* amorphous InGaZnO4, In atom (bonded to 7 O; to 6 O without the defect; 3.73 Å from the defect) at an O vacancy holding two H (charge 0; as two H on metals; the missing O was bonded to 1 In and 2 Ga; nearest metals Ga at 2.0 Å, Ga at 2.0 Å, In at 2.4 Å, Zn at 2.9 Å and Zn at 3.0 Å): LAK on r2SCAN geometries (remark: such values missed their lab check, which had only other elements; a learned potential made the glass) nuclear quadrupole interaction constant C_Q(¹¹⁵In) 92 MHz
* In-Ga-Zn oxide (amorphous, 2:1:1 metal atomic ratio), In atom (bonded to 5 O and 1 H; to 6 O without the defect; 2.05 Å from the defect) at an O vacancy holding one H (charge -1; as H on metal; the missing O was bonded to 4 In; nearest metals In at 1.9 Å, In at 2.4 Å, In at 2.7 Å, In at 2.9 Å and In at 3.5 Å): LAK on r2SCAN geometries (remark: such values missed their lab check, which had only other elements; a learned potential made the glass; it may ionize in a larger cell; metals trap two of the electrons, and in HSE06 such forms are almost never as stable as charge +1) nuclear quadrupole interaction constant C_Q(¹¹⁵In) -258 MHz
* amorphous In-Ga oxide (In:Ga = 1:1), In atom (bonded to 6 O; 3.23 Å from the defect) at an O vacancy (charge 0; the missing O was bonded to 1 In and 2 Ga; nearest metals Ga at 1.6 Å, In at 1.6 Å, Ga at 2.7 Å, Ga at 3.0 Å and In at 3.2 Å): LAK on r2SCAN geometries (remark: such values missed their lab check, which had only other elements; a learned potential made the glass; the sign means little, as η is near 1) nuclear quadrupole interaction constant C_Q(¹¹⁵In) 184 MHz
* non-crystalline In<sub>2</sub>O<sub>3</sub>, In atom (neighbours O at 2.08, 2.13, 2.17 and 2.24 Å; H at 1.89 Å; nearest metal In at 3.17 Å; 1.88 Å from the defect) at an O vacancy holding one H (charge +1; as H on metal; the missing O was bonded to 3 In; nearest metals In at 1.9 Å, In at 2.0 Å, In at 2.9 Å, In at 3.6 Å and In at 3.7 Å): LAK on r2SCAN geometries (remark: such values missed their lab check, which had only other elements; a learned potential made the glass) nuclear quadrupole interaction constant C_Q(¹¹⁵In) -58 MHz, asymmetry η<sub>Q</sub> of the quadrupole coupling tensor 0.40
* In-Ga-Zn oxide (amorphous, 3:1:1 metal atomic ratio), In atom (bonded to 5 O at 2.05 to 2.28 Å), defect-free, quenched sample 3: LAK on r2SCAN geometries (remark: such values missed their lab check, which had only other elements; a learned potential made the glass; the sign means little, as η is near 1) nuclear quadrupole interaction constant C_Q(¹¹⁵In) -229 MHz
* amorphous ternary oxide containing indium and zinc in a mole ratio of 5 to 1, In atom (bonded to 5 O; 3.04 Å from the defect) at interstitial H (charge -1; as a hydroxyl; nearest metals In at 2.5 Å, In at 2.6 Å, In at 2.6 Å, In at 2.7 Å and In at 3.0 Å): HSE06 on r2SCAN geometries (remark: such values missed their lab check, which had only other elements; a learned potential made the glass; it may ionize in a larger cell; metals trap two of the electrons, and in HSE06 such forms are almost never as stable as charge +1; includes a lasting rearrangement of the glass) nuclear quadrupole interaction constant C_Q(¹¹⁵In) 296 MHz
* amorphous ternary oxide containing indium and zinc in a mole ratio of 1 to 1, In atom (bonded to 5 O at 2.05 to 2.34 Å), defect-free, quenched sample 1: DFT-r2SCAN (remark: such values missed their lab check, which had only other elements; a learned potential made the glass) nuclear quadrupole interaction constant C_Q(¹¹⁵In) -284 MHz, asymmetry η<sub>Q</sub> of the quadrupole coupling tensor 0.33
* amorphous In-Ga-Zn oxide (In:Ga:Zn = 1:2:1), In atom (bonded to 5 O; 2.90 Å from the defect) at an O vacancy holding one H (charge -1; as H on metal; the missing O was bonded to 1 In and 2 Ga; nearest metals Ga at 1.9 Å, In at 2.5 Å, Ga at 2.7 Å, In at 3.0 Å and In at 3.6 Å): DFT-r2SCAN (remark: such values missed their lab check, which had only other elements; a learned potential made the glass; metals trap two of the electrons, and in HSE06 such forms are almost never as stable as charge +1; includes a lasting rearrangement of the glass; the sign means little, as η is near 1) nuclear quadrupole interaction constant C_Q(¹¹⁵In) -150 MHz, asymmetry η<sub>Q</sub> of the quadrupole coupling tensor 0.94
* In-Ga-Zn oxide (amorphous, 2:1:3 metal atomic ratio), In atom (bonded to 6 O; 3.62 Å from the defect) at an O vacancy (charge 0; the missing O was bonded to 1 In and 2 Zn; nearest metals In at 1.2 Å, Zn at 2.3 Å, Zn at 2.4 Å, In at 3.0 Å and Zn at 3.1 Å): DFT-r2SCAN (remark: such values missed their lab check, which had only other elements; a learned potential made the glass; includes a lasting rearrangement of the glass) nuclear quadrupole interaction constant C_Q(¹¹⁵In) -233 MHz, asymmetry η<sub>Q</sub> of the quadrupole coupling tensor 0.29
* In-Ga-Zn oxide (amorphous, 5:1:3 metal atomic ratio), In atom (bonded to 5 O; 3.54 Å from the defect) at interstitial H (charge -1; as a hydroxyl; nearest metals Zn at 2.4 Å, Zn at 2.5 Å, In at 2.5 Å, In at 2.9 Å and In at 3.3 Å): HSE06 on r2SCAN geometries (remark: such values missed their lab check, which had only other elements; a learned potential made the glass; it may ionize in a larger cell; metals trap two of the electrons, and in HSE06 such forms are almost never as stable as charge +1; includes a lasting rearrangement of the glass) nuclear quadrupole interaction constant C_Q(¹¹⁵In) 228 MHz
* amorphous In-Ga oxide (In:Ga = 2:1), In atom (bonded to 5 O and 1 H; to 6 O without the defect; 2.33 Å from the defect) at an O vacancy holding two H (charge +2; as one H on metal and a hydroxyl; the missing O was bonded to 4 In; nearest metals In at 2.1 Å, In at 2.2 Å, In at 2.3 Å, In at 2.6 Å and In at 3.6 Å): HSE06 on r2SCAN geometries (remark: such values missed their lab check, which had only other elements; a learned potential made the glass) nuclear quadrupole interaction constant C_Q(¹¹⁵In) 240 MHz
* In-Ga-Zn oxide (amorphous, 2:1:2 metal atomic ratio), In atom (bonded to 5 O; 3.79 Å from the defect) at interstitial H (charge -1; as a hydroxyl; nearest metals In at 2.6 Å, In at 2.6 Å, Zn at 2.7 Å, Zn at 2.8 Å and Zn at 3.0 Å): DFT-r2SCAN (remark: such values missed their lab check, which had only other elements; a learned potential made the glass; it may ionize in a larger cell; metals trap two of the electrons, and in HSE06 such forms are almost never as stable as charge +1; includes a lasting rearrangement of the glass; the sign means little, as η is near 1) nuclear quadrupole interaction constant C_Q(¹¹⁵In) -210 MHz, asymmetry η<sub>Q</sub> of the quadrupole coupling tensor 0.90
* In-Ga-Zn oxide (amorphous, 5:1:6 metal atomic ratio), In atom (bonded to 5 O; to 6 O without the defect; 2.66 Å from the defect) at interstitial H (charge +1; as a hydroxyl; nearest metals In at 2.5 Å, In at 2.7 Å, In at 2.7 Å, Zn at 2.8 Å and Zn at 3.0 Å): LAK on r2SCAN geometries (remark: such values missed their lab check, which had only other elements; a learned potential made the glass) nuclear quadrupole interaction constant C_Q(¹¹⁵In) 318 MHz
* In-Ga-Zn oxide (amorphous, 3:1:2 metal atomic ratio), In atom (bonded to 6 O at 2.07 to 2.24 Å), defect-free, quenched sample 3: LAK on r2SCAN geometries (remark: such values missed their lab check, which had only other elements; a learned potential made the glass) nuclear quadrupole interaction constant C_Q(¹¹⁵In) -159 MHz
* amorphous In-Ga oxide (In:Ga = 3:1), In atom (bonded to 5 O and 1 H; to 5 O without the defect; 1.97 Å from the defect) at interstitial H (charge -1; as H on metal; nearest metals In at 1.9 Å, In at 2.0 Å, Ga at 3.0 Å, In at 3.1 Å and In at 3.4 Å): LAK on r2SCAN geometries (remark: such values missed their lab check, which had only other elements; a learned potential made the glass; usually not the lowest form at this charge; includes a lasting rearrangement of the glass) nuclear quadrupole interaction constant C_Q(¹¹⁵In) 358 MHz
* amorphous In-Ga-Zn oxide (In:Ga:Zn = 10:1:1), In atom (bonded to 6 O at 2.09 to 2.29 Å), defect-free, quenched sample 1: DFT-r2SCAN (remark: such values missed their lab check, which had only other elements; a learned potential made the glass) nuclear quadrupole interaction constant C_Q(¹¹⁵In) 219 MHz, asymmetry η<sub>Q</sub> of the quadrupole coupling tensor 0.42